ωB97M-V//r2SCAN+rVV10 with a CCSD(T) cluster correction run on trimethylsilylated α-cristobalite SiO2(101) with 2.4 OSiMe3 and 2.4 OH per nm², etch step (*O)Si(CH3)3 + HCl(g) + H2O(g) → (*O)SiCl(CH3)2 + CH4(g) + H2O(g) (HCl replacing CH3, with H2O as the proton's relay), 1.63 nm² cell (remark: r2SCAN+rVV10 missed its lab check on barriers; a higher saddle may lie on the way) finished: intrinsic activation energy (relative to the adsorbed reactant) = 2.60 eV, energy of the transition state relative to the isolated reactants = 1.49 eV, Ea,rev (from the adsorbed products) = 3.23 eV
RPBE//r2SCAN+rVV10 run on Si(100)-(2×1), with one Cl on each dimer atom, etch step (*Si)2(*SiCl)SiCl → the surface without it + SiCl2(g) (SiCl2 leaving, with its neighbour's Cl; biaxially strained by -2%), 1.14 nm² cell (remark: r2SCAN+rVV10 missed its lab check on barriers; for the first to leave a perfect terrace) finished: activation energy = 3.72 eV, ΔE_overall (maximum of later-state minus earlier-state energy, incl. desorption) = 3.72 eV